| Compound | Case | Theory | Remark | Result |
|---|---|---|---|---|
| α-cristobalite SiO2(101) with 4.9 single silanols per nm² | reaction O-AlMe(OiPr)* + O → O-Al(OiPr)(CH2)* + OH (hydrogen abstraction by a radical; following O-H* + AlMe2(OiPr) → O-AlMe(OiPr)* + CH4; the grafted Al is bonded to one O and one OH of the surface), 1.63 nm² cell | ωB97M-V//r2SCAN+rVV10 | not checked against measurements; a lower path may exist | transition-state energy relative to the adsorbed state 0.23 eV; saddle-point energy relative to the separated reactants 0.22 eV; reverse activation energy from the adsorbed products 0.39 eV; overall kinetic barrier for reaction and desorption (largest cumulative climb between any state and a later one) 0.23 eV |
| OH-terminated amorphous HfO2 (6.7 OH nm⁻²) | reaction O-H* + SiMe3(NEt2) → O-SiMe3* + HNEt2 (SiMe3(NEt2) = (diethylamino)trimethylsilane), 1.19 nm² cell | r2SCAN+rVV10 | this method missed its lab check on barriers; one patch of a glass that a learned potential made; the saddle covers only part of the step | ΔE‡ (from the adsorbed state) 0.80 eV; ETS − E(separated reactants) -0.31 eV |
| H-terminated Ge(100)-(2×1) (one H per dimer atom) | etch step (*Ge)2(*GeH)GeH + H2O(g) + H2O(g) → (*Ge)2(*GeH)Ge(OH) + H2(g) + H2O(g) (H2O replacing H, with a second H2O as the proton's relay), 1.28 nm² cell | HSE06-D3(BJ)//r2SCAN+rVV10 with a ωB97M-V cluster correction | r2SCAN+rVV10 missed its lab check on barriers | intrinsic activation barrier (referenced to the adsorbed reactants) 2.06 eV; relative TS energy (separated reactants = 0) 1.43 eV; reverse activation energy relative to the adsorbed products 1.91 eV; overall barrier height (greatest energy of any state above any preceding one, desorption steps included) 2.06 eV |
| 2×1-reconstructed Si(001), otherwise Br-terminated | reaction GeH4(g) → GeH3* + H* (dissociative adsorption) at the two atoms of one dimer (bare Si and bare Si), 2.36 nm² cell | HSE06-D3(BJ)//r2SCAN+rVV10 with a CCSD(T) cluster correction | r2SCAN+rVV10 missed its lab check on barriers | transition-state energy relative to the adsorbed state 0.37 eV; saddle-point energy relative to the separated reactants -0.21 eV; reverse barrier 2.31 eV |
| 2×1-reconstructed Si(001) with unrebonded SB steps, otherwise H-terminated | reaction Cl* + H* → HCl(g) (recombinative desorption) at two neighbouring atoms of a step's edge (Ge-Cl and Ge-H), 4.73 nm² cell | HSE06-D3(BJ)//r2SCAN+rVV10 | r2SCAN+rVV10 missed its lab check on barriers; a spin crossing wasn't calculated; a state with two lone dangling bonds may have a lower, spin-polarized form; the saddle may be that of another motion | activation barrier 2.22 eV; reverse activation energy from the adsorbed products 0.08 eV |
| H-terminated 4H-SiC(000-1) | reaction SiH3(g) + H* → SiH4(g) (abstraction by a radical) at a surface C atom, 0.98 nm² cell | HSE06-D3(BJ)//r2SCAN+rVV10 with a ωB97M-V cluster correction | r2SCAN+rVV10 missed its lab check on barriers | transition-state energy above the adsorbed reactants 0.66 eV; relative energy of the TS (separated reactants = 0) 0.44 eV; reverse activation energy relative to the adsorbed products 0.22 eV; overall kinetic barrier (largest E_later − E_earlier over all pairs of states, counting desorption) 0.66 eV |
| otherwise H-covered Si0.75Ge0.25(001)-2×1, strained to the lattice of Si (−1.0%) | reaction Ge2H6(g) → GeH3* + GeH3* (dissociative adsorption; GeH3 goes to the Ge atom and GeH3 to the Si atom) at the two atoms of one dimer (bare Si and bare Ge), 2.36 nm² cell | RPBE//r2SCAN+rVV10 | r2SCAN+rVV10 missed its lab check on barriers; one random arrangement of the alloy | transition-state energy relative to the adsorbed state 0.62 eV; saddle-point energy relative to the separated reactants 0.82 eV; overall kinetic barrier (largest cumulative energy climb between any state and a later one) 0.82 eV |
| amorphous WO3 with 4.1 OH/nm² (model of the native oxide on W) | reaction Ru(EtCp)2 → C14H17Ru* + H* (by C-H scission; Ru(EtCp)2 = bis(ethylcyclopentadienyl)ruthenium), 1.46 nm² cell | optB88-vdW//r2SCAN+rVV10 | r2SCAN+rVV10 missed its lab check on barriers; a higher saddle may lie on the way; an unconfirmed saddle; one patch of a glass that a learned potential made | ΔE‡ (from the adsorbed state) 1.66 eV; ETS − E(separated reactants) 0.32 eV |
| clean molybdenum (110) surface | reaction MoO2Cl2 → MoOCl2* + O* at a full inhibitor layer of aniline (bound by aniline → C6H6N* + ½ H2; 2.6 per nm²), 1.54 nm² cell | r2SCAN+rVV10 | not checked against measurements; the adsorbed precursor is ionized, so this holds only at about one per cell; the inhibitors move aside, over an unknown barrier | ΔE‡ (from the adsorbed state) 0.13 eV |
| clean ruthenium (0001) surface | reaction C5H14NSi* + H2 → SiMe3(NMe2) + H* at a full inhibitor layer of (dimethylamino)trimethylsilane (bound by SiMe3(NMe2) → SiC5H14N* + ½ H2; 1.9 per nm²), 1.57 nm² cell | RPBE//r2SCAN+rVV10 | r2SCAN+rVV10 missed its lab check on layers' densities and losses; a barrierless path may exist; includes a rearrangement of the surface; the adsorbed molecule has a nearly broken bond | ΔE‡ (from the adsorbed state) 0.11 eV |
| OH-terminated amorphous Ta2O5 (4.7 OH nm⁻²) | reaction Ru(dmbd)(CO)3 → Ru(dmbd)(CO)2* + CO (Ru(dmbd)(CO)3 = tricarbonyl(2,3-dimethylbutadiene)ruthenium), 1.27 nm² cell | HSE06-D3(BJ)//r2SCAN+rVV10 | r2SCAN+rVV10 missed its lab check on barriers; one patch of a glass that a learned potential made; other bonds change too; the slab has a lower form | ΔE‡ (from the adsorbed state) 1.89 eV; ETS − E(separated reactants) 0.55 eV |
| a-Si2N2O with mixed termination (1.7 NH2 + 3.4 OH + 3.4 NH per nm²) | reaction O-H* + HfCp(NMe2)3 → O-Hf(C5H5)(NMe2)2* + HNMe2 (HfCp(NMe2)3 = (cyclopentadienyl)tris(dimethylamido)hafnium), 1.18 nm² cell | HSE06-D3(BJ)//r2SCAN+rVV10 | r2SCAN+rVV10 missed its lab check on barriers; its edge-sharing tetrahedra may be unusually reactive; one patch of a glass that a learned potential made; the slab has a lower form | ΔE‡ (from the adsorbed state) 0.11 eV; ETS − E(separated reactants) -0.95 eV |
| β-Si3N4(0001) with 6.0 OH and 6.0 NH per nm² | reaction O-H* + SiMe2(NMe2)2 → O-SiMe2(NMe2)* + HNMe2 (SiMe2(NMe2)2 = bis(dimethylamino)dimethylsilane), 1.50 nm² cell | HSE06-D3(BJ)//r2SCAN+rVV10 | r2SCAN+rVV10 missed its lab check on barriers; a lower path may exist; the slab has a lower form | ΔE‡ (from the adsorbed state) 0.79 eV; ETS − E(separated reactants) -0.22 eV |
| Cu2O(100) with 5.6 bridging OH per nm² (a model of copper's native oxide) | reaction O-H* + Ru(PhEt)(Et-chd) → O-Ru(PhEt)(Et-chd·H)* (Ru(PhEt)(Et-chd) = (1-ethyl-1,4-cyclohexadiene)(ethylbenzene)ruthenium), 1.43 nm² cell | optB88-vdW//r2SCAN+rVV10 | r2SCAN+rVV10 missed its lab check on barriers; a lower path may exist; crowded by its periodic images | ΔE‡ (from the adsorbed state) 1.58 eV |
| OH-terminated amorphous Al2O3 (7.2 OH nm⁻²) | reaction O-H* + SiMe2(nOct)(NMe2) → O-SiMe2(nOct)* + HNMe2 (SiMe2(nOct)(NMe2) = (dimethylamino)dimethyl(octyl)silane), 2.22 nm² cell | r2SCAN+rVV10 | this method missed its lab check on barriers; a lower path may exist; crowded by its periodic images; one patch of a glass that a learned potential made; the slab has a lower form | ΔE‡ (from the adsorbed state) 1.18 eV |
| borophosphosilicate glass with three B and two P to 14 Si (modelled as Si28B6P4O75) | reaction P-O + NH3 → P-NH2 + H-O of one molecule with one P-O bond, at one 1.56 Å bond picked for a low transition state, with the attacked P bonded to 4 O, and the leaving O to 1 B and 1 P at an angle of 110° to the bond | r2SCAN on r2SCAN+rVV10 geometries | barely checked against measurements; the glass is a bond-switching model; other bonds change too; probably about 0.2 eV too low, to judge by coupled cluster on molecules; the highest of 2 saddles | transition-state energy above the molecule's lowest state beside the bond 1.23 eV |
| (100) facet of HfF4 | ligand transfer F* + BCl3 → Cl* + BFCl2, which hands Cl to a top Hf atom (originally bonded to 6 F), 1.52 nm² cell | ωB97M-V//r2SCAN+rVV10 | r2SCAN+rVV10 missed its lab check on barriers | ΔE‡ relative to the adsorbed state 0.28 eV; transition-state energy vs. reactants at infinite separation -0.33 eV; reverse activation energy from the adsorbed products 0.33 eV; overall barrier height with desorption, max(Ej − Ei) for state j after state i 0.28 eV |
| amorphous CaMgSi2O6 | reaction Ca-O + H2O → Ca-OH + H-O of one molecule with one Ca-O bond, at the bond with the lowest transition state found | PBE0-D3(BJ) on r2SCAN+rVV10 geometries | barely checked against measurements; a learned potential made the glass; probably about 0.2 eV too low, to judge by coupled cluster on molecules; the search is unsure in glasses with a metal; the molecule may have easier ways to react | transition-state energy above the molecule's lowest state beside the bond 0.31 eV |
| unpassivated InP(110) surface | reaction Hf(NMe2)4 → Hf(NMe2)3* + NMe2* (dissociative adsorption), 1.47 nm² cell | ωB97M-V//r2SCAN+rVV10 | r2SCAN+rVV10 missed its lab check on barriers; a lower path may exist; the saddle may be that of another motion | transition-state energy relative to the adsorbed state 1.09 eV; saddle-point energy relative to the separated reactants -1.19 eV; reverse barrier 0.03 eV; overall kinetic barrier (largest cumulative energy climb between any state and a later one) 1.09 eV |
| Si(001)-(2×1) with spectator H adatoms and a single Sb atom buried directly below the reaction site | reaction Si2H6(g) → SiH3* + SiH3* (dissociative adsorption) at the two atoms of one dimer (bare Si and bare Si), 2.36 nm² cell | HSE06-D3(BJ)//r2SCAN+rVV10 | r2SCAN+rVV10 missed its lab check on barriers; a lower path may exist | transition-state energy relative to the adsorbed state 1.58 eV; saddle-point energy relative to the separated reactants 0.93 eV; reverse barrier 2.74 eV; overall kinetic barrier (largest cumulative energy climb between any state and a later one) 1.58 eV |
| model native oxide of Mo: a-MoO3, 4.1 OH nm⁻² | reaction [C2H3O2]* + Hf(NMe2)4 → NMe2* + [C2H3O2]Hf(NMe2)3* (Hf(NMe2)4 = tetrakis(dimethylamido)hafnium) at a full inhibitor layer of acetic acid (bound by AcOH + OH* → C2H3O2* + H2O; 4.1 per nm²), less one molecule per cell,, 1.46 nm² cell | HSE06-D3(BJ)//r2SCAN+rVV10 | not checked against measurements; from a constrained structure, not a true saddle; its electronic state is in doubt; one patch of a glass that a learned potential made; the reference layer relaxed to a lower form | ΔE‡ (from the adsorbed state) 0.50 eV |